Simulation summary

## low-density amorphous InGaZnO₄ (4.75 g/cm³), O atom (bonded to 1 In and 2 Zn at 1.88 to 2.01 Å), quenched, defect-free, sample ID 8
r²SCAN with semicore states results
remark: such values missed their lab check; a learned potential made the glass
oxygen-17 quadrupolar coupling C_Q: 5.01 MHz